DFT results

Within HSE06, AsGaO₄ (#20) is found to have a calculated minimum direct energy gap of 5.44 eV and a calculated band-gap energy (incl. SOC) of 5.44 eV.